First-principles data

Sc4C3 (I-43d), Sc-site Pb, site fraction 1/16; hybrid DFT (HSE06); calculated widest gap near the Fermi level: 0.668 eV; calculated gap between filled and empty levels: 0.443 eV; net spin moment of the cell: 1 μB; largest spin moment on one atom: 0.085 μB
HfNb5C3N3 (P3m1), neutral C-on-N antisite (site 2 of 3), 48-atom supercell; DFT (r2SCAN); mean outward shift of the defect site's first shell of neighbours: -0.013 Å; largest shift of a host atom: 0.020 Å
Nb3Te4 (P63/m), I substituting for Te (6-fold site), 1 in 16; DFT (r2SCAN); substitution energy: 0.56 eV
TaNb3C2 (Pmn21), neutral Nb-on-Ta antisite, 24-atom cell, from the pure elements; DFT (PBEsol); formation energy: 0.19 eV
HfZr2TaSe8 (P2/m), Se-site Sb (site 3 of 4), site fraction 1/16; vdW-DF3-opt2; density of states within about 0.4 eV of the Fermi level: 0.292 states/eV per atom
Cs2AgBiI2Br4 (I4/mmm); DFT (r2SCAN) (remark: doubtful: the cell and its end members may not have kept one structure); energy of mixing from Cs2AgBiBr6 and Cs2AgBiI6 in the Fm-3m structure: 7.371 meV/atom
Fe2Sb3 (10-11) surface (R-3c), 5.2 Å slab; DFT (PBEsol); density of states within about 0.2 eV of the Fermi level: 0.928 states/eV per atom; spin polarisation near the Fermi level: -42.00 %; largest spin moment on one atom: 2.271 μB
HgAs2 (11-20) surface (P-3m1), 9.2 Å slab; hybrid DFT (HSE06); calculated smallest direct gap: 1.149 eV
CdO, (10-10) slab, roughly 13 angstroms thick; hybrid DFT (HSE06); electron affinity: 5.12 eV
Ti2VFe (110) surface (P4/mmm), 6.2 Å slab; DFT (r2SCAN) (remark: doubtful); work function: 4.34 eV
K2Na2SSe (P4mm), S-site As, site fraction 1/4; hybrid DFT (HSE06) (remark: doubtful: differences from other cells or methods may come from unequal k-meshes, smearings or other settings); largest spin moment on one atom: 0.359 μB
Ca2MgRh4As3 (P-4m2), Bi substituting for As (4-fold site), 1 in 12; rev-vdW-DF2 (remark: doubtful: it includes the strain energy of another functional's geometry); substitution energy: 0.17 eV